DFT results

Q: What does GGA-PBEsol give for Mn3TeO6 (space group R3, #146)?
A: The formation enthalpy is -1.3 eV atom⁻¹.

Q: What does SevenNet-l3i5 (machine-learned potential) give for Sc2GaN3 (space group P-3m1, #164)?
A: The formation enthalpy is -1.3 eV atom⁻¹.

Task: estimate the TPSS result for Nb2O5 (space group P2/m, #10) (remark: doubtful: it includes the strain energy of another functional's geometry).
Answer: formation enthalpy -2.7 eV atom⁻¹
When it is measured, the formation enthalpy is -454 kcal/mol (high-temperature form, 298 K).

Q: What does r²SCAN give for FeIr3Sn4 (space group R3, #146) (remark: not the ground state; doubtful: it includes the strain energy of another functional's geometry)?
A: The formation enthalpy is 0.0 eV atom⁻¹.

Q: What does GGA-PBEsol give for rhombohedral Ba2BiTaO6?
A: The formation enthalpy is -2.6 eV atom⁻¹.

Q: What does GGA-PBEsol give for LaPt2Si2 (space group P4/nmm, #129) (remark: doubtful: it includes the strain energy of another functional's geometry)?
A: The formation enthalpy is -1.1 eV atom⁻¹.

Q: What does GGA-PBEsol give for BaCaMg4Bi4 (space group P2/m)?
A: The formation enthalpy is -0.6 eV atom⁻¹.

Q: What does GGA-PBE give for Pd2NiSi6 (space group P-3m1, #164)?
A: The formation enthalpy is -0.2 eV atom⁻¹.

Task: estimate the LAK result for W3Ta3Co7 (space group R3m, #160) (remark: doubtful: it includes the strain energy of another functional's geometry).
Answer: formation enthalpy 0.2 eV atom⁻¹

Task: estimate the PBE+U result for InCr2SbO6 (space group R3).
Answer: formation enthalpy -2.0 eV atom⁻¹

Task: estimate the PET-OMat-S (machine-learned potential) result for PtAg2Au3 (space group P4mm, #99).
Answer: formation enthalpy 0.0 eV atom⁻¹

Q: What does rev-vdW-DF2 give for GeBiSbSe4 (space group Cm, #8)?
A: The formation enthalpy is -0.3 eV atom⁻¹.

Task: estimate the MACE-MPA-0 (machine-learned potential) result for Ti2CO6 (space group C222, #21).
Answer: formation enthalpy -2.4 eV atom⁻¹

Q: What does GGA-PBEsol give for SiO2 (space group Ama2, #40)?
A: The formation enthalpy is -2.9 eV atom⁻¹.
In the lab, SiO2 (cristobalite) shows a formation enthalpy of -909.5 kJ/mol (298 K, marked uncertain).

Task: estimate the MACE-MPA-0 (machine-learned potential) result for ordered Zr0.5Ti0.5N (space group C2/m, #12).
Answer: formation enthalpy -1.7 eV atom⁻¹

Q: What does WC give for TlSe-type InGaSe2 (space group I4/mcm)?
A: The formation enthalpy is -0.5 eV atom⁻¹.

Q: What does PET-MAD-S 1.6 (machine-learned potential) give for sylvanite AuAgTe4?
A: The formation enthalpy is -0.1 eV atom⁻¹.

Q: What does rev-vdW-DF2 give for AlBN2 (space group P-3m1, #164)?
A: The formation enthalpy is -0.5 eV atom⁻¹.

Q: What does PET-OMAD-S (machine-learned potential) give for WZrGe2Si2 (space group Amm2)?
A: The formation enthalpy is -0.3 eV atom⁻¹.

Q: What does SevenNet-l3i5 (machine-learned potential) give for SrSbO3 (space group Pm-3m, #221)?
A: The formation enthalpy is -2.0 eV atom⁻¹.

Task: estimate the SevenNet-0 (machine-learned potential) result for ordered Sb0.5P1.5Ga (space group I-4m2, #119).
Answer: formation enthalpy -0.2 eV atom⁻¹

Task: estimate the SCAN result for AgZn2GaS4 (space group Pmn21, #31) (remark: doubtful: it includes the strain energy of another functional's geometry).
Answer: formation enthalpy -0.8 eV atom⁻¹

Q: What does AM05 give for PdCdSi (space group Fmmm, #69) (remark: doubtful: it includes the strain energy of another functional's geometry)?
A: The formation enthalpy is -0.2 eV atom⁻¹.

Q: What does r2SCAN+rVV10 give for HfW3S4O4 (space group Cmmm, #65) (remark: doubtful: it includes the strain energy of another functional's geometry)?
A: The formation enthalpy is -1.5 eV atom⁻¹.

Q: What does rev-vdW-DF2 give for WHf2ZrS5Se3 (space group Pm, #6) (remark: doubtful: it includes the strain energy of another functional's geometry)?
A: The formation enthalpy is -1.2 eV atom⁻¹.

Task: estimate the SevenNet-0 (machine-learned potential) result for K2AuF4 (space group C2/m, #12) (started as P2/c).
Answer: formation enthalpy -1.9 eV atom⁻¹

Task: estimate the revPBE result for Ag6InSn (space group Pmm2, #25) (remark: doubtful: it includes the strain energy of another functional's geometry).
Answer: formation enthalpy 0.1 eV atom⁻¹

Q: What does GGA-PBEsol give for CuAlO2 (space group R3m)?
A: The formation enthalpy is -1.7 eV atom⁻¹.

Task: estimate the PET-MAD-S 1.6 (machine-learned potential) result for ordered InAs0.5Sb0.5 (space group P3m1, #156).
Answer: formation enthalpy -0.3 eV atom⁻¹

Task: estimate the GGA-PBE result for ordered Co2Si0.75Ge0.25 (space group Pm, #6) (spins ferromagnetic) (remark: doubtful: it includes the strain energy of another functional's geometry).
Answer: formation enthalpy -0.3 eV atom⁻¹

Task: estimate the MACE-MPA-0 (machine-learned potential) result for ordered In0.5Al0.5N (space group Pna21, #33).
Answer: formation enthalpy -0.7 eV atom⁻¹

Task: estimate the PET-OMAD-S (machine-learned potential) result for Hf5Nb3N8 (space group P2/m, #10).
Answer: formation enthalpy -1.7 eV atom⁻¹